At the DFT (PBE) level, Ge3Sn5 [P-43m] shows a formation enthalpy of 0.03 eV/atom.